Simulation summary

r2SCAN+rVV10 on rev-vdW-DF2 geometries predicts that an ordered monolayer of the silanetriol C11H27NO3Si (O-H* + R-Si(OH)3 → O-Si(OH)2R* + H2O, R = 11-aminoundecyl) on OH/NH-terminated β-Si3N4(0001) (6.0 and 6.0 nm⁻², respectively) (Γ = 2 molecules nm⁻², 1/cell) (remark: this kind of calculation missed its lab check; such changes were mostly too negative; the silanes aren't cross-linked) has a change in work function on coating (the step in the vacuum level, with no band bending) of -1.37 eV.
DD-PBE0 on HSE06 geometries predicts that a S–Al defect pair (S_C–Al_C) in cubic diamond (C) (charge 0, spin 1/2, about Cs symmetry, nucleus: S with 3 C at 1.71 to 1.72 Å and 1 Al at 2.01 Å, part of the defect and with the most spin) (remark: the isotropic part lacks core polarization) has an isotropic ³³S hyperfine coupling a of 250 MHz and an axial ³³S hyperfine coupling b (A∥ = a + 2b) of 18.3 MHz.
LAK on r2SCAN geometries gives an O atom (bonded to 2 In and 2 Zn; 3.38 Å from the defect) at interstitial H (charge -1; as H on metal; nearest metals Zn at 1.7 Å, Zn at 1.8 Å, Zn at 2.8 Å, Zn at 3.1 Å and In at 3.5 Å) in amorphous InZnO_x (In/Zn = 1/1) (remark: such values missed their lab check; a learned potential made the glass; usually not the lowest form at this charge) a quadrupole coupling C_Q of ¹⁷O of 1.97 MHz.
RPBE gives the (10-13)[1-210] symmetric tilt grain boundary in hcp Ru (pulled along its normal at 0 K with the lateral lattice held, 44-site bicrystal 2.7 Å across at its narrowest with boundaries 13 Å apart, 450 eV cutoff, strain counted from the clean bicrystal's length, tension positive) a normal stress (at 0% strain) of -0.4 GPa, a normal stress (at 3% strain) of 14.0 GPa, a normal stress (at 6% strain) of 24.7 GPa, a normal stress (at 9% strain) of 31.7 GPa, a normal stress (at 10.5% strain) of 33.6 GPa and a normal stress (at 11.25% strain) of 31.7 GPa.
r2SCAN gives an O vacancy near the interface of HfO2 on Ge(001) (2.3 Å into the amorphous HfO2 from interface 2, the lower (001) face of Ge against HfO2, at a site bonded to 3 Hf) (remark: one site in one model; shallow levels aren't counted; a lower structure may be missing) a stable charge across the gap of Ge of 2 e.
HISS + one-dimensional multiphonon theory with HSE06 coupling gives a vacancy–Zn defect pair (v_In–Zn_In) in bixbyite In2O3 (space group Ia-3, #206) (at In sites with 6 O neighbors (average 2.18 Å) and 6 O neighbors (average 2.19 Å), spin moment 4 μB in the +2 charge state and 3 μB in the +1 charge state) (remark: the same atoms are lower as another defect; the spin is unsure; from an extrapolated curve; other routes probably dominate; such values missed their lab check badly, and real capture can be far faster) a direct multiphonon capture cross-section at 300 K (electron capture at charge +2) of 1.7e-18 cm².
RPBE//rev-vdW-DF2 gives CH3NH2* → CH2NH2* + H* on Al/Cu-terminated η2-CuAl(001) (axes b < c < a) an activation barrier from the adsorbed reactant of 1.64 eV and an energy of the transition state relative to the gas-phase reactant of 0.84 eV.
r2SCAN gives V_O near the m-HfO2(001)/a-SiO2 interface (at a depth of 0.6 Å in amorphous SiO2 from interface 1) (remark: one site in one model; one charge is only metastable; the same calculation in HSE06 missed its lab check) a transition level above valence band of monoclinic HfO2 (0/-1) of 4.74 eV and a transition level above valence band of monoclinic HfO2 (-1/-2) of 5.08 eV.
HSE06 on r2SCAN geometries gives a Zn atom (bonded to 4 O; 2.90 Å from the defect) at an O vacancy holding two H (charge +2; as one H on metal and a hydroxyl; the missing O was bonded to 4 Zn; nearest metals Zn at 1.7 Å, Zn at 2.0 Å, Zn at 2.2 Å, Zn at 2.6 Å and In at 3.1 Å) in amorphous InZnO_x (In/Zn = 1/5) (remark: such values missed their lab check; a learned potential made the glass; includes a lasting rearrangement of the glass) a quadrupole coupling C_Q of ⁶⁷Zn of 31.5 MHz.
r2SCAN+rVV10 predicts that a gain peak (mostly the antisymmetric C-H stretch of CH3 bonded to C) in the infrared difference spectrum (after less before, reacting groups only, field normal to the surface, 20 cm-1 line width) of the step O-SiMe3* + ZnEt2 → O-ZnEt* + SiMe3Et (earlier: SiMe3(NMe2) binds at O-H and loses NMe2 as HNMe2) on α-Al2O3(0001) (hydroxylated, bridging OH: 15.3 nm⁻²) (supercell cross-section 1.4 nm²) (remark: not checked against measurements; the product may have lower forms) has an infrared intensity gained (per cell, as that of one line of the same height) of 66 km/mol.
r2SCAN gives Al on La's site next to Hf on La's site in hexagonal La2O3 (space group P-3m1) (charge +1) (remark: such values missed their lab check, which had only other elements) an initial-state La 3d binding-energy shift from the perfect crystal (one atom 3.1 Å from the defect's centre, the lower in value of 2 sorts there) of 0.33 eV, an initial-state La 3d binding-energy shift from the perfect crystal (one atom 3.1 Å from the defect's centre, the higher in value of 2 sorts there) of 0.40 eV, an initial-state La 3d binding-energy shift from the perfect crystal (mean over 2 atoms 4.2 Å from the defect's centre) of 0.35 eV and an initial-state La 3d binding-energy shift from the perfect crystal (one atom 4.9 Å from the defect's centre) of 0.36 eV.
r2SCAN predicts that a Ga atom (with a share of the trapped electrons; neighbours O at 1.86, 1.90 and 1.91 Å; nearest metal In at 2.70 Å; 1.71 Å from the defect) at an O vacancy with one H 2.9 Å away (charge -1; as H on metal; the missing O was bonded to 2 In, 1 Ga and 1 Zn; the metals nearest to the vacant site are In at 1.4 Å, Ga at 1.7 Å, In at 2.5 Å, Zn at 2.5 Å and In at 3.6 Å) in amorphous oxide with a metal composition of In:Ga:Zn = 3:1:1 (remark: a learned potential made the glass; metals trap two of the electrons, and in HSE06 such forms are almost never as stable as charge +1) has a gain of s electrons in the atom's sphere (relative to the same atom without the defect) of 0.07.
RPBE//r2SCAN+rVV10 predicts that the reaction O-H* + O-ZnEt* → (O)2Zn* + C2H6 (later ligand exchange; following O-H* + ZnEt2 → O-ZnEt* + C2H6; the grafted Zn is bonded to two O and one OH of the surface) on (001) surface of monoclinic HfO2, hydroxylated with 7.6 bridging OH per nm² (slab area 1.06 nm² per cell) (remark: r2SCAN+rVV10 missed its lab check on barriers) has an activation barrier of 1.76 eV.
r2SCAN predicts that a vacancy–La defect pair (v_O–La_Zr) in monoclinic ZrO2 (q = +1, 3-fold coordinated O site, host O–Zr bond lengths 2.05–2.16 Å) has a Bader charge of O (one atom 4.6 Å from the defect's centre) of -1.34 e, a Bader charge of O (one atom 4.7 Å from the defect's centre) of -1.36 e, a Bader charge of O (one atom 5.0 Å from the defect's centre) of -1.34 e and a Bader charge of Zr (one atom 5.1 Å from the defect's centre) of 2.65 e.
PBEsol + Kubo-Greenwood predicts that zirconium atoms randomly occupying rhodium lattice sites in Rh (space group Fm-3m, #225) (defect-to-lattice-site ratio 2.9:100, frozen ions, orientationally averaged) has a residual resistivity of 8.5 μΩ cm and a residual resistivity per defect concentration of 2.9 μΩ cm per % of sites.
TASK on r2SCAN geometries gives bulk ZnSe (F-43m) in which 1.56% of the selenium sites are occupied by nitrogen (impurity density 3.4×10²⁰ cm⁻³) (periodic dopants in charge state q = 0, undoped lattice parameters from r2SCAN, w/o SOC) (remark: the same calculation in HSE06 missed its lab check) a theoretical change in the band gap (undoped host with as many holes in jellium) of 0.012 eV, a rise of the absorption edge (undoped host with as many holes in jellium) of 0.184 eV, an optical effective mass (undoped host with as many holes in jellium) of 0.682 m_e and a unscreened plasma energy (undoped host with as many holes in jellium) of 0.833 eV.